Calculated properties

| Formula | Space group | Case | Theory | Remark | Result | observed |
|---|---|---|---|---|---|---|
| CrCoS$_{2}$Cl$_{2}$ | - | free-standing 2D crystal | PBEsol+U | doubtful | E$_{vac}$ − E$_{F}$ 6.1 eV | - |
| MoSSe | - | free-standing 2D crystal, biaxial strain ε$_{∥}$ = -1% | PBE | - | strain energy E$_{s}$ 3.092 meV/atom; average in-plane stress (tensile positive) -1.542 N/m | - |
| BiPtRhLi | F$\bar{4}$3m, cubic | - | PBEsol | - | calculated density 13.05 g/cm^3; nearest-neighbor distance averaged over all atoms 2.769 Å; lattice constant a 6.395 Å; mean bond length between the Pt site and its 8 nearest neighbours 2.769 Å | - |
| LaLuO3 | P3m1 | - | PBEsol | - | c$_{33}$ 158.7 GPa; c$_{44}$ 73.50 GPa; Poisson's ratio (Voigt–Reuss–Hill average) 0.397; longitudinal wave velocity of the polycrystalline aggregate 4.565 km s⁻¹; polycrystalline shear wave velocity 1.886 km s⁻¹; Debye temperature from elastic constants 262.9 K | - |
| FeGeSi | Fmmm | - | TPSS | doubtful: it includes the strain energy of another functional's geometry | formation enthalpy -0.2 eV atom⁻¹ | - |
| zinc-blende GaAs | F-43m | - | PBEsol | doubtful: the gap is so narrow that the bands may be crossed or inverted | calculated smallest valence-to-conduction band gap at the same k-point 0.071 eV | band gap = 1.35 eV (direct) |
| WSeTe | - | free-standing 2D crystal, biaxial strain ε$_{∥}$ = -2.4% | PET-MAD-S 1.6 (machine-learned potential) | - | strain energy E$_{s}$ 10.83 meV/atom; average in-plane stress (tensile positive) -2.291 N/m | - |
| layered perovskite MoSr$_{2}$O$_{4}$ | I4/mmm, tetragonal | - | PBEsol | - | DOS near E$_{F}$ (about ±0.2 eV) 0.355 states/eV per atom | - |
| calcium carbonate | P321, trigonal | - | PBEsol | - | formation enthalpy -2.4 eV atom⁻¹ | CaCO3 (R-3c): formation enthalpy = -1207.6 kJ/mol, or -2.5032 eV/atom (298 K) |
| zinc-blende germanium carbide | F$\bar{4}$3m, cubic | - | PBEsol | doubtful: it includes the strain energy of another functional's geometry | formation enthalpy 0.4 eV atom⁻¹ | - |
| gamma′-tetrairon mononitride | Pm$\bar{3}$m, cubic | non-spin-polarized | rSCAN | doubtful: it includes the strain energy of another functional's geometry | E − E$_{FM}$ (reference started ferromagnetic) 904.3 meV per Fe atom | - |
| CuAu-ordered GaAlAs2 | P-4m2 | - | PBE | - | lattice constant a 4.062 Å; unit cell dimension c 5.732 Å; calculated density 4.328 g/cm^3; nearest-neighbor distance averaged over all atoms 2.483 Å | - |